Computed values

A neutral O vacancy (site 3 of 3) in BaPtAs2O8 in C2/m (36-atom cell) was studied in HSE06 hybrid DFT, where its average outward relaxation of the first-neighbor shell around the defect equals -0.445 Å and its largest host-atom relaxation distance equals 0.827 Å.

A neutral Hf vacancy in HfSeH2 in R3m (32-atom cell) was studied in r2SCAN meta-GGA, where its average outward relaxation of the first-neighbor shell around the defect equals 0.241 Å and its largest host-atom relaxation distance equals 1.668 Å.

Within r2SCAN meta-GGA, neutral Ni on the P site in ScNi2P2 in P-3m1 (simulation box of 30 atoms) is found to have an average outward relaxation of the first-neighbor shell around the defect of 0.113 Å and a largest host-atom relaxation distance of 0.120 Å.

A neutral missing Co atom (next to 1 Al and 7 Ga) in Co6Ga5Al in Cmmm (simulation box of 36 atoms) was studied in r2SCAN meta-GGA, where its average outward relaxation of the first-neighbor shell around the defect equals -0.091 Å and its largest host-atom relaxation distance equals 0.105 Å.

A neutral missing Rb atom in RbMnAs in P4/nmm (simulation box of 24 atoms) was studied in DFT (PBEsol), where its average outward relaxation of the first-neighbor shell around the defect equals -0.002 Å and its largest host-atom relaxation distance equals 0.036 Å.

Within HSE06 hybrid DFT, neutral N on the P site (next to 4 Al) in Ga3Al2N2P3 in I-4m2 (simulation box of 50 atoms) is found to have an average outward relaxation of the first-neighbor shell around the defect of -0.315 Å and a largest host-atom relaxation distance of 0.317 Å.

A neutral Al-on-Sc antisite (8-fold site) in Sc4Ag2ZnAl in R-3m (32-atom cell) was studied in r2SCAN meta-GGA, where its average outward relaxation of the first-neighbor shell around the defect equals -0.080 Å and its largest host-atom relaxation distance equals 0.247 Å.

Neutral Rh on the Mg site (next to 8 Mg and 2 Rh) in Mg9LaRh3 in P-1 (simulation box of 26 atoms) was studied in r2SCAN meta-GGA, where its average outward relaxation of the first-neighbor shell around the defect equals -0.099 Å and its largest host-atom relaxation distance equals 0.198 Å.